Within r²SCAN, Pb2ZnS3 (Amm2, orthorhombic) is found to have an E_f of -0.6 eV per atom.
Within PET-OMat-S (machine-learned potential), CaNiSi2 (Cmcm) (remark: without LO-TO splitting) is found to have a highest-frequency Γ mode without LO–TO splitting of 416 1/cm.
Within r²SCAN, Ag3CuAl4Te8 (P-4) is found to have an E_f of -0.4 eV per atom.
TiMo2Se6 (P3m1, trigonal) was studied in GFN1-xTB (tight binding) (remark: doubtful: it relaxed to a cell whose proportions differ from the given one's by over 8%), where its volume per atom equals 20 Å³ per atom.
Within r²SCAN, Rb2AuBi (Cmcm, orthorhombic) is found to have a bulk modulus B of 15 GPa.
PdS2Br6 (P-1, triclinic) was studied in GLLB-SC (remark: doubtful), where its directionally averaged hole effective mass (harmonic mean) equals 1.071 m₀.
Ru3CoNiCu5 (P4mm) (at 8 GPa) was studied in HSEsol, where its magnetization M equals 0.7 μ_B/atom.
Within vdW-DF2, Ta3Pb (I-42m, tetragonal) is found to have a volume per atom of 22 Å³ per atom.
Within DD-r2SCANH, cubic zinc(II) selenide ([110]–[001] shear strain: +3.6%) is found to have a calculated minimum direct band gap of 2.481 eV. In the lab, unstrained ZnSe (sphalerite, F-43m) shows a band gap of 2.58 eV (at Γ).
Within GGA-PBEsol, Hf2FeIr (P4/mmm, tetragonal) is found to have a volume per atom of 16 Å³ per atom.
Mg6S3SeTe2 (Cm, monoclinic) was studied in DFT-LDA, where its average electron effective mass equals 0.22 m₀.
Within N12, SiCoGe (Pnma, orthorhombic) (+2% [010] uniaxial strain) is found to have a volume per atom of 13 Å³ per atom.
Within evGW0@r2SCAN, C6Br4O6Ru2 (C2/m, monoclinic) is found to have a calculated band gap Eg of 5.3 eV.
Within N12, CdHgZn2S4 (Ama2, orthorhombic) (remark: doubtful: it includes the strain energy of another functional's geometry) is found to have an E − E(I-4 ordering) of 16.39 meV/atom.
Within HLE17, iron trigallide (P4_2/mnm, tetragonal) (-0.75% [100] uniaxial strain) is found to have a calculated band gap Eg of 0.5 eV.
Within GGA-PBEsol, Hf4ZrN4 (I4/m) (-1.5% biaxial strain in the (001) plane) (remark: doubtful: the average over energy may be far from the value at the Fermi level itself, and can even change the other way) is found to have a near-Fermi-level density of states (DOS, window half-width ≈ 0.2 eV) of 0.421 states/eV per atom.